DFT results

[HSE06] CsDySb₂Te₅ (space group Pnma) (remark: 4f levels left out): calculated energy gap = 1.19 eV
[r²SCAN] CoRh2 (space group Cm): ρ = 11.24 g/cm^3, energy above the convex hull of competing phases = 40 meV per atom, energy of cohesion = 5.18 eV/atom, total DOS at the Fermi energy = 1.05 per eV per atom
[r²SCAN] Be₃GeP₂S₂ (space group P4̄m2): ΔEf = -0.75 eV/atom
[r²SCAN] YTiTaO₆(101̄3) (space group P3̄): surface energy γ = 1.12 J m⁻²
[r²SCAN] Cr4C3N (space group P-6m2), (21-31) surface, no spin: surface energy γ = 3.54 J m⁻²
[r²SCAN] NdNiGe₃ (space group Cmmm): transport spin polarization (negative if minority spins dominate) = 0.00 %, smallest unscreened plasma frequency for any polarisation direction = 2.42 eV, largest principal plasma frequency = 4.56 eV, resistivity–mean free path product = 22.4 10⁻¹⁶ Ω m², best-axis resistivity scaling figure of merit ρ0 × λ = 16.7 10⁻¹⁶ Ω m², resistivity × electron MFP, worst axis = 54.8 10⁻¹⁶ Ω m²
[r²SCAN+rVV10] Nb₂S(001) (space group P4/nmm): surface energy γ = 0.35 J m⁻²
[r²SCAN+U] K5Ni2O4F (space group I4/mmm): net spin moment = 0.00 μ_B/atom
[r²SCAN+rVV10] ZnGa₄P₄S (space group Imm2): cell volume per atom = 20.0 Å³ per atom
[r²SCAN] Ta9Fe21Al10 (space group P4/mmm): ΔEf = -0.25 eV/atom
[r²SCAN] Na5Ba4SrMg5Ga5Se20 (space group I-4): static εr = 10.7
[the bands' velocities (r²SCAN, with PBEsol's spin-orbit correction)] Zr₂TaB₆ (space group P6/mmm), spin-orbit: if heavy: r²SCAN intraband plasma frequency with spin-orbit coupling correction, if any = 6.55 eV